| compound | symmetry | case | theory | remark | result |
|---|---|---|---|---|---|
| an isolated pair of neutral Sb and Bi atoms | - | lowest electronic state found, relative to the separate atoms | scalar-relativistic ωB97M-V | not checked against measurements | interaction energy (0.4 Å apart) 9090.8 eV; interaction energy (0.45 Å apart) 6398.9 eV; interaction energy (0.5 Å apart) 4663.8 eV; interaction energy (0.6 Å apart) 2637.0 eV; interaction energy (0.7 Å apart) 1540.8 eV; interaction energy (0.8 Å apart) 940.3 eV |
| RuCp2 on bare Ta(110) | - | molecularly adsorbed at 0.81 per nm² | rev-vdW-DF2 | partly dissociated, with a bond stretched by over 18% | shortest bond from adsorbate Ru to surface Ta 2.71 Å |
| GeSi3 | P-4m2 | Ca on Ge's site, an ordered alloy | r2SCAN with HSE06 band edges | a charge may not be stable; this method missed its lab check | transition level above valence band (-1/-2) 0.83 eV; transition level below conduction band (-1/-2) 0.09 eV |
| the gas-phase dissociative ionization e⁻ + AlH(NH2) → AlH⁺ + NH2 + 2 e⁻ | - | - | CCSD(T)//ωB97X-D3(BJ) | not checked against measurements | thermochemical threshold energy at 0 K 11.34 eV |
| ZnInGaO4 | R3m | W on In's site, ordered model, charge +3 | r2SCAN | - | displacement of W from the lattice site 0.14 Å |
| breakdown of CH3N(C)CH2 already adsorbed on copper (111) into CH3NC* and CH2* | - | - | RPBE//rev-vdW-DF2 | not checked against measurements | reaction energy (each species adsorbed separately) 0.05 eV |
| atomic H adsorbed on 4H-SiC(000-1), with one H on each top C atom | - | adsorbate density 1.02 nm^-2 | r2SCAN+rVV10 | - | shortest nonbonded distance from adsorbate H to surface H 2.33 Å |
| hydroxylated (0001) surface of wurtzite ZnO with 5.6 bridging OH groups per nm² | - | band of the antisymmetric Mo-O stretch of O bonded to Mo and Zn (one mode per cell) at the reacting site after the step O-H* + MoO2Cl2 → O-MoO2Cl* + HCl, 1.1 nm² per periodic cell | PBEsol | not checked against measurements; the slab has an unscreened polarization field; the product may have lower forms | infrared intensity (per cell, field normal to the surface) 0.9 km/mol |